First-principles data

| formula | symmetry | method | result |
|---|---|---|---|
| Ba3HfTa4O15 | Pc | r²SCAN | incompressibility 163 GPa |
| LiAlSnSe4 | I-4 | Boltzmann equation in r2SCAN+rVV10 | wave-like tunneling fraction of the lattice thermal conductivity at 300 K from the Boltzmann transport equation with r2SCAN 1.18 %; highest-to-lowest directional ratio of lattice thermal conductivity κl at 300 K obtained by solving the BTE with r2SCAN force constants 1.59; lowest directional κL at 300 K (r2SCAN, phonon BTE) 3.95 W/(m·K); average frequency-normalised phonon linewidth at 300 K (Boltzmann transport, r2SCAN) 1.13 %; direction-averaged lattice thermal conductivity κL at 300 K from dispersion-corrected r2SCAN 4.72 W/(m·K) |